Crystal  Space group  System  Functional  Remark  Specific surface energy [J m⁻²]
(110)-oriented Ca₄Sb₂S surface  I4̄2d, no. 122  Ca (out of CaSb) termination above Ca, Sb (out of CaSb) and S  r2SCAN+rVV10  -  0.92
magnesium rhodium fluoride MgRhF₆  R3̄, no. 148  (0001) face, a half-occupied layer of Mg termination above 3 F  r2SCAN meta-GGA  -  0.50
Ca5Si2N6  C2/m  (001) surface, ending in half a plane of Ca over Si  r2SCAN meta-GGA  The ionisation energy lies outside the usual range, so it may be wrong  1.56
La5Si3N9  Cmce  (111) surface, ending in N over N (out of SiN), Si, half a plane of N, Si (out of SiN), LaN, N, N and La  r2SCAN meta-GGA  -  1.52
C2H10CdCl4N2  P21/c  (010) surface, ending in HCl over H  r2SCAN+rVV10  -  0.29
Sr2GeSe2S2  Ama2  (100) surface, ending in half a plane of Sr over Se  r2SCAN+rVV10  -  0.62
Y2Al3Si2  C2/m  (001) surface, ending in Si over Y  r2SCAN meta-GGA  -  1.25
(210)-oriented BiSbTe surface  Pnma, no. 62  Te termination above Bi, Sb and Te  r2SCAN+rVV10  -  0.52
SrCu3O4  Cmmm  (111) surface, ending in O over Cu, O and SrCu  r2SCAN meta-GGA  -  0.80
sodium praseodymium osmium oxide NaPr₂OsO₆  P2₁/c, no. 14  (001) face, a half-occupied layer of Pr termination above O  r2SCAN meta-GGA  -  1.71
Au-Be compound Au₂Be  I4/mmm, no. 139  (101) face, a half-occupied layer of Be termination above Au  r2SCAN meta-GGA  -  1.10
TaPd2  Immm  (001) surface, ending in Pd over Ta  r2SCAN meta-GGA  -  2.15
(010)-oriented CrH₁₆C₈O₂Br₂ surface  P1̄, no. 2  a half-occupied layer of H termination above a half-occupied layer of H and HC  r2SCAN+rVV10  -  0.16
holmium cobalt germanide Ho₃Co₂Ge₃  Cmcm, no. 63  (010) face, 2 Ho termination above 2 Ge  r2SCAN meta-GGA  -  1.04
calcium indium nitride Ca₂InN  Cmcm, no. 63  (021) face, CaIn termination above N  r2SCAN meta-GGA  -  0.81
SmMo6S8  R-3  (01-12) surface, ending in half a plane of S over Mo  r2SCAN meta-GGA  -  0.73